Zr₂Pt₆B (Fm-3m, cubic) by SevenNet-l3i5 (machine-learned potential) → lowest optical phonon at the zone centre (negative if imaginary) 12.07 cm⁻¹
HfMoNb (P3m1) by PET-OMAD-S (machine-learned potential) → lowest optical phonon at the zone centre (negative if imaginary) 113.2 cm⁻¹
Mg2PtAl (P63/mmc) by EAM (force field) → lowest optical phonon at the zone centre (negative if imaginary) -27.32 cm⁻¹
Ni₅CuSi₄ (P4/mmm, tetragonal) by MACE-MPA-0 (machine-learned potential) → lowest optical phonon at the zone centre (negative if imaginary) 65.43 cm⁻¹